When the wet-etch step in which the Ge-O bond of the SiGe oxide model Ge(OH)3-OSiH3 is acid-hydrolyzed with aqueous H3O⁺ (2 further explicit waters, etchant at 1 mol/L, associative path) is calculated with ωB97M-V/SMD//B3LYP-D4 (remark: this method missed its lab check; probably too high, as the hydronium must stay beside the bond), the Gibbs energy of the reactant complex relative to the separated reactants (25 °C) is 24.9 kJ/mol, the Gibbs energy of the first intermediate relative to the separated reactants (adduct, 25 °C) is 40.3 kJ/mol, the Gibbs energy of the second transition state relative to the separated reactants (H transfer, 25 °C) is 55.5 kJ/mol, the Gibbs energy of the second intermediate relative to the separated reactants (adduct, 25 °C) is 42.5 kJ/mol, the Gibbs energy of the third transition state relative to the separated reactants (Ge-O breaks and H transfer, 25 °C) is 50.1 kJ/mol and the Gibbs energy of the product complex relative to the separated reactants (25 °C) is 39.7 kJ/mol.
When the reaction Sc(N(CH3)2)3* → Sc(N(CH3)2)2* + N(CH3)2* on Al/Sc-terminated Al3Sc(111) precovered with 10.3 H per nm² (2.03 nm² cell) is calculated with r²SCAN+rVV10//rev-vdW-DF2 (remark: the same calculation in rev-vdW-DF2 missed its lab check on clean surfaces' barriers), the energy of the transition state relative to the gas-phase reactant is -1.20 eV and the energy of the transition state less that on the clean surface, both relative to the gas is 0.99 eV.
We ran PBEsol on rescaled r²SCAN geometries on the V_Hf–Ar complex in HfN (Fm-3m) (Ar next to 6 N and 12 Hf, including the vacancy's formation, Ar taken from Ar gas, removed Hf referred to the pure element) (remark: not checked against measurements) and found that its solution energy (without zero-point energy) is 7.65 eV and its solution energy (with zero-point energy from r2SCAN) is 7.70 eV.
We ran rev-vdW-DF2 on the SiH2Cl2 adsorbate on a CoSi(100) slab with Co/Si termination and 1.9 preadsorbed C5H5 per nm² (1.56 nm² cell) and found that its shortest bond from adsorbate Si to surface Co is 2.19 Å, its shortest bond from adsorbate H to surface Co is 1.53 Å, its shortest bond from adsorbate Cl to surface Co is 2.38 Å, its longest Cl-Si bond length within the adsorbate is 2.30 Å and its longest Si-H bond length within the adsorbate is 1.87 Å.
We ran transition-state theory with Eckart tunneling on PW6B95-D3(BJ)//ωB97X-D3(BJ) on the gas-phase ligand exchange TaH3Cp2 + Al(CH3)3 → TaH2(CH3)Cp2 + AlH(CH3)2 (remark: not checked against measurements) and found that its log10 of the rate constant in cm³ molecule⁻¹ s⁻¹ (100 °C, high-pressure limit) is -30.0, its log10 of the rate constant in cm³ molecule⁻¹ s⁻¹ (200 °C, high-pressure limit) is -27.0, its log10 of the rate constant in cm³ molecule⁻¹ s⁻¹ (300 °C, high-pressure limit) is -25.0 and its log10 of the rate constant in cm³ molecule⁻¹ s⁻¹ (400 °C, high-pressure limit) is -23.5.
We ran DFT (LDA) on wurtzite Zn0.67Mg0.33O with Li on 8.33% of the cation sites and compensating vacancies on 4.17% of the O sites (stress-free, one quasi-random Zn28Mg16Li4O46 cell, lowest unconstrained path found for polarization reversal in 48 formula units) (remark: not checked against measurements) and found that its switching barrier is 39.1 meV per formula unit.
We ran r²SCAN with HSE06 band edges on an arsenic dopant on an oxygen site (AsO) in bixbyite In2O3 (remark: the carriers may be the host's own; a charge may not be stable; a further charge may be stable; this method missed its lab check) and found that its highest stable charge is 7 e.
When the gas-phase dissociation Ru(NH2)(hfac)(CO)2⁻ → Ru(NH2)(CO)2 + hfac⁻ (hfac: hexafluoroacetylacetonato) is calculated with ωB97M-V//ωB97X-D3(BJ) (remark: not checked against measurements), the dissociation energy at 0 K is 1.62 eV.
We ran DD-r²SCAN + one-dimensional multiphonon theory with HSE06 coupling on a fluorine dopant on an arsenic site (FAs) in zinc-blende GaAs (F-43m) (net spin 1 μB at charge +1 and 0 μB at charge 0) (remark: one charge is never the lowest (negative U); it has rearranged away from the named sites; one vibration describes it poorly; such values missed their lab check badly, and real capture can be far faster) and found that its direct multiphonon capture cross-section at 300 K (hole capture at charge 0) is 3.1e-16 cm².
We ran DFT-HSE06 on Sc on Hf's site next to Zr on Hf's site in HfO2 (Pca21) (charge 0, spin 1/2, about C1 symmetry) (remark: the electron may be partly the host's own) and found that its net spin on all the Hf atoms is -0.03 electrons, its net spin on all the O atoms is 1.04 electrons, its net spin on all the Sc atoms is -0.01 electrons and its net spin on all the Zr atoms is 0.00 electrons.
When the reaction Zr(OiPr)2* + 2 F* → Zr vacancy + ZrF2(OiPr)2(g) at a top Zr atom (originally bonded to 6 F; already out on the surface, 6.4 Å from its lattice site) on fluorine-terminated m-ZrO2(-111) with a F surface density of 18.0 nm⁻² (in a rebuilt form of the surface, 1.33 nm² cell) is calculated with rev-vdW-DF2//r²SCAN+rVV10 (remark: not checked against measurements; includes a rearrangement of the surface; the last uptake includes an O atom's return to its site; the surface has many rebuilt forms, and lower ones may exist; the surface is metastable, as it has a lower form), the desorption energy of the etch product is 2.65 eV.
We ran harmonic transition-state theory on rev-vdW-DF2 on the reaction MoH2(Cp)* → MoH2* + (Cp)* on Si-terminated Mo5Si3(110) (remark: this method missed its lab check on barriers; the saddle has no imaginary mode on a rigid slab; the barrier may be far too high, as the path may not begin at the reactant's lowest pose) and found that its log10 of the forward rate constant in s⁻¹ (200 °C) is -12.5, its log10 of the forward rate constant in s⁻¹ (300 °C) is -8.0, its log10 of the forward rate constant in s⁻¹ (400 °C) is -4.9 and its log10 of the backward rate constant in s⁻¹ (300 °C, per site at unit coverages) is 10.9.
We ran PBEsol on r²SCAN geometries on Na on Mo's site in MoP (P-6m2) (rich limits set by the pure elements or spontaneous vacancies, ignoring other compounds) (remark: not checked against measurements) and found that its solution energy (Mo-rich, Na from bulk Na) is 2.83 eV and its solution energy (P-rich, Na from bulk Na) is 1.31 eV.
We ran transition-state theory with Eckart tunneling on PBE0-D3(BJ)//ωB97X-D3(BJ) on the gas-phase abstraction SiH(CH3)3 + CH3 → Si(CH3)3 + CH4 and found that its log10 of the rate constant in cm³ molecule⁻¹ s⁻¹ (100 °C, high-pressure limit) is -15.2, its log10 of the rate constant in cm³ molecule⁻¹ s⁻¹ (200 °C, high-pressure limit) is -14.7, its log10 of the rate constant in cm³ molecule⁻¹ s⁻¹ (300 °C, high-pressure limit) is -14.3 and its log10 of the rate constant in cm³ molecule⁻¹ s⁻¹ (400 °C, high-pressure limit) is -14.0.
We ran LC-ωPBE-D3(BJ)/SMD//B3LYP-D4 on Ge–O bond cleavage in Ge(OH)3-OGe(OH)3 (a cluster model of GeO2) by H3PO4 in aqueous solution (4 further explicit waters, etchant at 1 mol/L, associative path) (remark: this method missed its lab check) and found that its Gibbs energy barrier at 25 °C (largest rise from the reactants or any minimum reached first) is 35.5 kJ/mol and its log10 of the Eyring rate per bond in s⁻¹ (25 °C, 1 mol/L of etchant) is 6.6.
We ran r²SCAN+rVV10 on Zn/Nb-substituted SrZrO3 in the perovskite structure (1 Zr-site Zn and 2 Zr-site Nb per 8 f.u.) (lowest arrangement found, stress-free, space group P-1, pseudocubic axes a ≤ b ≤ c) (remark: this method missed its lab check) and found that its soft-mode frequency along a is 192 cm-1, its soft-mode frequency along b is 85 cm-1, its soft-mode frequency along c is 174 cm-1, its soft-mode share of the ionic permittivity along a is 0.08, its soft-mode share of the ionic permittivity along b is 0.10 and its soft-mode share of the ionic permittivity along c is 0.17.
We ran r²SCAN-D4//ωB97X-D3(BJ) on the reactant complex of the gas-phase abstraction Rh(EtCp)(cod) + CH3 → Rh(cyclo[CH2CH2CHCHCH2CHCHCH])(EtCp) + CH4 (doublet; cod: 1,5-cyclooctadiene) (remark: not checked against measurements) and found that its enthalpy at 298 K relative to the separated reactants is -1.3 kJ/mol.
When perovskite-structured BaZrO3 with 1 vacancy on the Ba sublattice and 1 on the O sublattice per 8 f.u. (lowest arrangement found, stress-free, space group Amm2, pseudocubic axes a ≤ b ≤ c) is calculated with DFT (LDA) (remark: not checked against measurements; includes local shifts around the defects), the mean polar displacement of Zr along a is 0.027 Å, the mean polar displacement of Zr along b is 0.027 Å, the mean polar displacement of Zr along c is 0.000 Å and the ionic polarization from formal charges is 6.3 μC/cm².
When Mn ad-cluster of 2 atoms on Ag(111) (lowest form found, unreacted with the surface) is calculated with r²SCAN+rVV10 (remark: this method missed its lab check; its magnetic state differs between methods), the binding energy per atom against isolated adatoms (positive if bound) is 0.13 eV, the energy to detach one atom as an isolated adatom is 0.26 eV and the binding energy per atom against free atoms (positive if bound) is 2.14 eV.
When the reaction O-Ni(acac)* + H2S → O-Ni(SH)* + Hacac (co-reactant's ligand exchange; following O-H* + Ni(acac)2 → O-Ni(acac)* + Hacac; the grafted Ni is bonded to one O and one OH of the surface) on α-cristobalite SiO2(101) with 4.9 single silanols per nm² (1.63 nm² cell) is calculated with ωB97M-V//r²SCAN+rVV10 (remark: r2SCAN+rVV10 missed its lab check on barriers), the activation barrier (from the adsorbed state) is 0.67 eV, the transition-state energy (relative to the separated reactants) is 0.14 eV, the reverse barrier (from the adsorbed products) is 0.24 eV and the overall barrier (largest rise from any state to a later one, desorption included) is 1.52 eV.
We ran ωB97X-D3(BJ) on the gas-phase reaction Hf(MeCp)2(CH3)2 + SiF(OH)(OSiH3)2 → Hf(OSiF(OSiH3)2)(MeCp)2(CH3) + CH4 (second reactant: a molecular model of a silanol beside a fluoride; surface modeled: silica) and found that its activation entropy at 298 K and 1 bar (from separated reactants, singlet path) is -232.0 J/(mol K) and its zero-point contribution to the activation enthalpy (from separated reactants, singlet path) is 5.7 kJ/mol.
We ran DFT-r2SCAN on CdS (F-43m) and found that its Bader charge of S (on the site beside 4 Cd) is -0.92 e and its Bader charge of Cd (on the site beside 4 S) is 0.92 e.
We ran LAK on r²SCAN geometries on an O atom (neighbours Ga at 1.86 Å (which has 4 O), In at 2.02 Å (4 O), In at 2.34 Å (5 O); 1.7 Å from the defect) at an O vacancy (charge +2; the missing O was bonded to 2 In and 1 Ga; nearest metals In at 1.6 Å, Ga at 2.6 Å, In at 2.6 Å, Ga at 3.1 Å and Ga at 3.6 Å) in indium gallium oxide (amorphous, 1 In per 2 Ga) (remark: such values missed their lab check; a learned potential made the glass; includes a lasting rearrangement of the glass) and found that its quadrupole coupling C_Q of ¹⁷O is 6.75 MHz and its field-gradient asymmetry η is 0.20.
We ran LAK on r²SCAN geometries on an O atom (bonded to 1 In, 1 Ga and 2 Zn; 2.82 Å from the defect) at an O vacancy holding one H (charge -1; as H on metal; the missing O was bonded to 1 Ga and 2 Zn; nearest metals Ga at 1.6 Å, Zn at 1.7 Å, Zn at 2.3 Å, Zn at 3.1 Å and Zn at 3.2 Å) in In-Ga-Zn oxide (amorphous, 1:1:4 metal atomic ratio) (remark: such values missed their lab check; a learned potential made the glass; metals trap two of the electrons, and in HSE06 such forms are almost never as stable as charge +1; the sign means little, as η is near 1) and found that its quadrupole coupling C_Q of ¹⁷O is 2.48 MHz.
We ran HSE06 on r²SCAN geometries on a Ga atom (bonded to 5 O at 1.88 to 1.98 Å) in In-Ga-Zn oxide (amorphous, 1:4:1 metal atomic ratio) (defect-free, quenched sample 3) (remark: such values missed their lab check; a learned potential made the glass) and found that its quadrupole coupling C_Q of ⁷¹Ga is -11.2 MHz.
When the reaction HfH2* + 2 F* → Hf vacancy + HfH2F2(g) at a top Hf atom (originally bonded to 6 F) on HfF4(-111) (1.78 nm² cell) is calculated with r²SCAN+rVV10 (remark: not checked against measurements), the desorption energy of the etch product is 3.18 eV.
When zinc blende AlN with Zn on 25% of the cation sites and Mo on 8.33% of the cation sites (stress-free, one quasi-random Al32Zn12Mo4N48 cell) is calculated with r²SCAN+rVV10 (remark: not checked against measurements), the lattice constant a is 4.449 Å.
We ran HISS on an O vacancy with 2 N in place of 2 O beside it near the interface of amorphous Al2O3 on amorphous SiO2 (1.2 Å into the amorphous Al2O3 from interface 1) (remark: one site in one model; shallow levels aren't counted; includes a wider rearrangement of the stack; a more oxidized form may be more stable) and found that its stable charge with the Fermi level at the VBM of amorphous Al2O3 is 3 e and its stable charge with the Fermi level at the CBM of amorphous Al2O3 is -4 e.
When the reaction H2O + Zr(OH)(OSiH3)3 → SiH3(OH) + Zr(OH)2(OSiH3)2 in aqueous solution (undissociated molecules at 1 mol/L in pure water, no explicit solvent) is calculated with PBE0-D3(BJ)/SMD//B3LYP-D4 (remark: checked against only a few measurements), the Gibbs energy of reaction at 25 °C is 19.9 kJ/mol.
When the H interstitial near the amorphous HfO2/monolayer WSe2 interface (0.3 Å into the monolayer WSe2 from interface 2, bonded to 1 O at charge +1, bonded to 1 Se at charge -1) is calculated with HSE06+D3(BJ) (remark: one site in one model; a metastable level; this method missed its lab check; includes rebonding), the vertical level above valence band of monolayer WSe2 (charge 0 to -1) is 1.47 eV, the relaxation energy after the vertical transition (charge 0 to -1) is 0.24 eV and the mass-weighted displacement ΔQ between the charge states (0/-1) is 6.5 amu^½ Å.
When the complex formed by an arsenic dopant on a nitrogen site and a boron dopant on a gallium site (AsN–BGa) in wurtzite GaN (P6_3mc) (charge +4, C1 symmetry, local vibrational mode: the 3rd highest of 5 found about its light atoms, mostly of atoms other than the defect's B) is calculated with PBEsol at r²SCAN's lattice (remark: further local modes may be missing; may lie within the host's longitudinal optical band), the harmonic wavenumber is 729 cm-1.
When a CdI2-type ZnBr2 layer stacked antiparallel on ZrS2 in the AbC BaC configuration (sites lettered from the bottom, anions in capitals, strained to a common lattice) is calculated with rev-vdW-DF2 with spin-orbit coupling (remark: not checked against measurements), the valence band maximum relative to the vacuum above (at Γ) is -6.538 eV, the share of the valence band maximum on layer 1 from the bottom is 99 %, the share of the valence band maximum on layer 2 from the bottom is 1 %, the conduction band minimum relative to the vacuum above (at M) is -5.382 eV, the share of the conduction band minimum on layer 1 from the bottom is 99 % and the share of the conduction band minimum on layer 2 from the bottom is 1 %.